Calculated properties

[r²SCAN+rVV10] ScBi3S6 (P2_1/m), (001) face: surface energy = 0.49 J/m²
[r²SCAN+rVV10] ordered Mg0.75Hg0.25Te (P-43m), (331) face: surface energy = 0.50 J/m²
[r2SCAN] PtNiF6 (R-3), (01-12) face: surface energy = 0.52 J/m²
[r²SCAN+rVV10] Bi2SnSr2 (Cmc2_1), (150) face: surface energy = 0.52 J/m²